DFT results

Task: estimate the DFT-LDA result for InS (R3m) (remark: doubtful: it includes the strain energy of another functional's geometry).
Answer: E$_{form}$ -0.60 eV/atom
Experiment gives InS (Pnnm) a formation enthalpy of -138.1 kJ/mol (298.15 K).